First-principles data

crystal & symmetry & method & remark & formation energy [eV per atom] & experimental value \\
\hline
NiCuAl2 & P4/mmm & LDA & - & -0.46 & - \\
Nb₃Cl₈ & P3̄m1 & SevenNet-l3i5 (machine-learned potential) & doubtful: it includes the strain energy of another functional's geometry & -1.29 & formation enthalpy -1610 kJ/mol (Nb3Cl8 type) \\